DFT results

compound; space group; system; theory; remark; Fermi contact term for ⁶⁹Ga [MHz]; dipolar hyperfine coupling T(⁶⁹Ga) (A∥ = A_iso + 2T) [MHz]
beta-Ga2O3; C2/m; Be on Ga's site, charge +1, spin 1, on the Ga site with 4 O at a mean 1.84 Å, about C1 symmetry, nucleus: Ga with 4 O at 1.81 to 1.93 Å, 3.37 Å from the atom with the most spin; PBEsol on HSE06 geometries; "a lower, rearranged state exists; the isotropic part lacks core polarization"; -29.3; -0.47